DFT results

Task: estimate the DD-PBE0 on HSE06 geometries result for a Li–Na defect pair (LiMg–NaMg) in MgO (charge 0, spin 1, about C2v symmetry, nucleus: Na with 6 O at 2.20 to 2.27 Å, part of the defect, 2.27 Å from the atom with the most spin) (remark: HSE06, which gave the structure, may spread the hole too far; the isotropic part lacks core polarization).
Answer: isotropic hyperfine constant A_iso of ²³Na -2.70 MHz and anisotropic HFCC b for Na-23 (A_parallel = a + 2b) -1.19 MHz

Q: What does HSE give for a Na–vacancy defect pair (NaZn–VO) in ZnO (charge 0, spin 1/2, about Cs symmetry, nucleus: Na with 3 O at 2.16 to 2.18 Å, part of the defect, 3.27 Å from the atom with the most spin) (remark: this charge is never the stable one; the isotropic part lacks core polarization)?
A: The isotropic hyperfine constant A_iso of ²³Na is 48.0 MHz and the anisotropic HFCC b for Na-23 (A_parallel = a + 2b) is 5.32 MHz.